DFT results

When Sr6N2Te3 [#167] is calculated with r2SCAN+rVV10, the field gradient Vzz (Sr) is 8.19 ×10²¹ V/m², the field gradient's asymmetry (Sr) is 0.33, the quadrupole coupling size (Sr) is 60.4 MHz, the highest NQR line (Sr) is 9.98 MHz, the field gradient Vzz (Te) is -5.23 ×10²¹ V/m² and the field gradient's asymmetry (Te) is 0.40.
We ran r²SCAN on CuZnAl2 [R-3m] and found that its field gradient Vzz (Cu) is -1.27 ×10²¹ V/m², its field gradient's asymmetry (Cu) is 0.00, its quadrupole coupling size (Cu) is 6.75 MHz, its highest NQR line (Cu) is 3.37 MHz, its field gradient Vzz (Zn) is -4.29 ×10²¹ V/m² and its field gradient's asymmetry (Zn) is 0.00.
When RbIn3Cr2O14H6 [#166] is calculated with r²SCAN, the field gradient Vzz (H) is 3.93 ×10²¹ V/m², the field gradient's asymmetry (H) is 0.08, the quadrupole coupling size (H) is 0.271 MHz and the highest NQR line (H) is 0.209 MHz.
When Fe5Mn2SiB2 [#127] is calculated with r²SCAN, the field gradient Vzz (B) is -0.35 ×10²¹ V/m², the field gradient's asymmetry (B) is 0.11, the quadrupole coupling size (B) is 0.344 MHz and the highest NQR line (B) is 0.172 MHz.
We ran r²SCAN on MgCr4S8 (magnesium chromium sulfide) [#160] and found that its field gradient Vzz (Mg) is -0.26 ×10²¹ V/m², its field gradient's asymmetry (Mg) is 0.00, its quadrupole coupling size (Mg) is 1.24 MHz and its highest NQR line (Mg) is 0.371 MHz.
We ran r²SCAN on Ag2Au4Zn intermetallic [#65] and found that its field gradient Vzz (Ag) is -1.88 ×10²¹ V/m², its field gradient's asymmetry (Ag) is 0.90, its field gradient Vzz (Zn) is -1.97 ×10²¹ V/m², its field gradient's asymmetry (Zn) is 0.01, its quadrupole coupling size (Zn) is 5.81 MHz and its highest NQR line (Zn) is 1.74 MHz.
When Ti5MoGa3 intermetallic [#193] is calculated with r²SCAN, the field gradient Vzz (Mo) is -6.45 ×10²¹ V/m², the field gradient's asymmetry (Mo) is 0.00, the quadrupole coupling size (Mo) is 3.43 MHz, the highest NQR line (Mo) is 1.03 MHz, the field gradient Vzz (Ga) is -2.16 ×10²¹ V/m² and the field gradient's asymmetry (Ga) is 0.78.
When Ag2CoI4 (silver cobalt iodide) [#121] is calculated with r2SCAN+U+rVV10, the field gradient Vzz (I) is -20.4 ×10²¹ V/m², the field gradient's asymmetry (I) is 0.72, the quadrupole coupling size (I) is 340 MHz and the highest NQR line (I) is 94.2 MHz.
When Cs3Li2F6 (cesium lithium fluoride) [#139] is calculated with r²SCAN, the field gradient Vzz (Li) is -0.03 ×10²¹ V/m².
We ran r²SCAN on Y6SnSe2S3 [C2/m] and found that its field gradient Vzz (Sn) is 3.90 ×10²¹ V/m², its field gradient's asymmetry (Sn) is 0.30, its field gradient Vzz (Se) is 3.29 ×10²¹ V/m² and its field gradient's asymmetry (Se) is 0.53.
When ZrTaSb [I4/mmm] is calculated with r²SCAN, the field gradient Vzz (Zr) is -7.88 ×10²¹ V/m², the field gradient's asymmetry (Zr) is 0.00, the quadrupole coupling size (Zr) is 33.5 MHz, the highest NQR line (Zr) is 10.1 MHz, the field gradient Vzz (Ta) is -25.5 ×10²¹ V/m² and the field gradient's asymmetry (Ta) is 0.21.
When CsCuSb2Cl8 [P-1] is calculated with r2SCAN+rVV10, the field gradient Vzz (Cs) is -2.81 ×10²¹ V/m², the field gradient's asymmetry (Cs) is 0.82, the quadrupole coupling size (Cs) is 0.233 MHz, the highest NQR line (Cs) is 0.046 MHz, the field gradient Vzz (Cu) is -8.62 ×10²¹ V/m² and the field gradient's asymmetry (Cu) is 0.39.
When Cs3PrAc2Se6 (cesium praseodymium actinium selenide) [#12] is calculated with r2SCAN+rVV10, the field gradient Vzz (Ac) is 11.5 ×10²¹ V/m² and the field gradient's asymmetry (Ac) is 0.02.
When ScGaAl [P-6m2] is calculated with r²SCAN, the field gradient Vzz (Sc) is -2.57 ×10²¹ V/m², the field gradient's asymmetry (Sc) is 0.00, the quadrupole coupling size (Sc) is 13.7 MHz, the highest NQR line (Sc) is 2.93 MHz, the field gradient Vzz (Ga) is 6.73 ×10²¹ V/m² and the field gradient's asymmetry (Ga) is 0.00.
We ran r²SCAN on CaScNi2Si4 (calcium scandium nickel silicide) [#38] and found that its field gradient Vzz (Ca) is 1.90 ×10²¹ V/m², its field gradient's asymmetry (Ca) is 0.27, its quadrupole coupling size (Ca) is 1.88 MHz, its highest NQR line (Ca) is 0.400 MHz, its field gradient Vzz (Sc) is 2.10 ×10²¹ V/m² and its field gradient's asymmetry (Sc) is 0.38.
When MnMgBi2S4Cl2 [#12] is calculated with r²SCAN, the field gradient Vzz (Bi) is -28.2 ×10²¹ V/m², the field gradient's asymmetry (Bi) is 0.25, the quadrupole coupling size (Bi) is 288 MHz, the highest NQR line (Bi) is 47.8 MHz, the field gradient Vzz (Mg) is 0.69 ×10²¹ V/m² and the field gradient's asymmetry (Mg) is 0.98.
We ran r²SCAN on LaRh4Ge6 [I-42m] and found that its field gradient Vzz (La) is 16.5 ×10²¹ V/m², its field gradient's asymmetry (La) is 0.00, its quadrupole coupling size (La) is 82.1 MHz, its highest NQR line (La) is 17.6 MHz, its field gradient Vzz (Rh) is -4.00 ×10²¹ V/m² and its field gradient's asymmetry (Rh) is 0.73.
When Ca2InAlO5 (calcium indium aluminum oxide) [#36] is calculated with r²SCAN, the field gradient Vzz (In) is 5.65 ×10²¹ V/m², the field gradient's asymmetry (In) is 0.51, the quadrupole coupling size (In) is 105 MHz, the highest NQR line (In) is 17.2 MHz, the field gradient Vzz (Al) is 1.84 ×10²¹ V/m² and the field gradient's asymmetry (Al) is 0.29.
We ran r²SCAN on InCr2S4 (indium chromium sulfide) [#227] and found that its field gradient Vzz (In) is 0.00 ×10²¹ V/m², its field gradient Vzz (Cr) is -0.80 ×10²¹ V/m², its field gradient's asymmetry (Cr) is 0.00, its quadrupole coupling size (Cr) is 2.92 MHz, its highest NQR line (Cr) is 1.46 MHz and its field gradient Vzz (S) is 6.82 ×10²¹ V/m².
We ran r²SCAN on AgIn2GaSn intermetallic [#129] and found that its field gradient Vzz (Sn) is 2.04 ×10²¹ V/m² and its field gradient's asymmetry (Sn) is 0.00.
When Li2ScPuSe4 [P2/m] is calculated with r²SCAN, the field gradient Vzz (Sc) is -0.62 ×10²¹ V/m², the field gradient's asymmetry (Sc) is 0.80, the quadrupole coupling size (Sc) is 3.32 MHz and the highest NQR line (Sc) is 0.663 MHz.
When Rh2TiGe (rhodium titanium germanide) [#139] is calculated with r²SCAN, the field gradient Vzz (Rh) is -1.51 ×10²¹ V/m², the field gradient's asymmetry (Rh) is 0.00, the field gradient Vzz (Ti) is -1.86 ×10²¹ V/m², the field gradient's asymmetry (Ti) is 0.00, the quadrupole coupling size (Ti) is 11.1 MHz and the highest NQR line (Ti) is 2.38 MHz.
We ran r²SCAN on Zr2OsPtBi2 intermetallic [#122] and found that its field gradient Vzz (Zr) is -2.80 ×10²¹ V/m², its field gradient's asymmetry (Zr) is 0.97, its quadrupole coupling size (Zr) is 11.9 MHz, its highest NQR line (Zr) is 3.17 MHz, its field gradient Vzz (Bi) is -15.7 ×10²¹ V/m² and its field gradient's asymmetry (Bi) is 0.83.
We ran r²SCAN on Na6AgF12 (sodium silver fluoride) [#148] and found that its field gradient Vzz (Na) is 0.97 ×10²¹ V/m², its field gradient's asymmetry (Na) is 0.12, its quadrupole coupling size (Na) is 2.43 MHz, its highest NQR line (Na) is 1.22 MHz, its field gradient Vzz (Ag) is 0.55 ×10²¹ V/m² and its field gradient's asymmetry (Ag) is 0.00.
We ran r2SCAN+U on KCdNpCl6 [P-31c] and found that its field gradient Vzz (Cl) is -5.22 ×10²¹ V/m², its field gradient's asymmetry (Cl) is 0.88, its quadrupole coupling size (Cl) is 10.3 MHz and its highest NQR line (Cl) is 5.78 MHz.
We ran r²SCAN on MnRh2As (manganese rhodium arsenide) [#71] and found that its field gradient Vzz (As) is 13.3 ×10²¹ V/m², its field gradient's asymmetry (As) is 0.47, its quadrupole coupling size (As) is 100 MHz and its highest NQR line (As) is 51.9 MHz.
When CdKSbSe3 [#11] is calculated with r2SCAN+rVV10, the field gradient Vzz (K) is 0.50 ×10²¹ V/m², the field gradient's asymmetry (K) is 0.76, the quadrupole coupling size (K) is 0.733 MHz, the highest NQR line (K) is 0.400 MHz, the field gradient Vzz (Cd) is 3.68 ×10²¹ V/m² and the field gradient's asymmetry (Cd) is 0.53.
When CaMg2In3 [P63/mmc] is calculated with r²SCAN, the field gradient Vzz (Ca) is -0.39 ×10²¹ V/m², the field gradient's asymmetry (Ca) is 0.00, the quadrupole coupling size (Ca) is 0.388 MHz, the highest NQR line (Ca) is 0.083 MHz, the field gradient Vzz (Mg) is 0.98 ×10²¹ V/m² and the field gradient's asymmetry (Mg) is 0.00.
When Li6NBr2Cl [#87] is calculated with r²SCAN, the field gradient Vzz (N) is -0.64 ×10²¹ V/m², the field gradient's asymmetry (N) is 0.00, the quadrupole coupling size (N) is 0.316 MHz, the highest NQR line (N) is 0.237 MHz, the field gradient Vzz (Br) is 4.64 ×10²¹ V/m² and the field gradient's asymmetry (Br) is 0.00.
We ran r²SCAN on Mn2CuSn2 intermetallic [#51] and found that its field gradient Vzz (Cu) is 2.12 ×10²¹ V/m², its field gradient's asymmetry (Cu) is 0.66, its quadrupole coupling size (Cu) is 11.3 MHz and its highest NQR line (Cu) is 6.03 MHz.
When Ca2CuTcO6 [P21/c] is calculated with r2SCAN+U, the field gradient Vzz (Ca) is -2.43 ×10²¹ V/m², the field gradient's asymmetry (Ca) is 0.72, the quadrupole coupling size (Ca) is 2.40 MHz, the highest NQR line (Ca) is 0.485 MHz, the field gradient Vzz (Cu) is 14.3 ×10²¹ V/m² and the field gradient's asymmetry (Cu) is 0.92.
We ran r²SCAN on Y5RuPd4 intermetallic [#123] and found that its field gradient Vzz (Ru) is 3.21 ×10²¹ V/m², its field gradient's asymmetry (Ru) is 0.00, its quadrupole coupling size (Ru) is 35.7 MHz and its highest NQR line (Ru) is 10.7 MHz.